Simulation summary

When CsLi2P [R-3m] is calculated with r²SCAN+rVV10, the shortest Li–P distance is 2.52 Å and the shortest Cs–Li distance is 3.30 Å. We ran r²SCAN on Y5S7 [C2/m] and found that its elastic constant C46 is -0.9 GPa.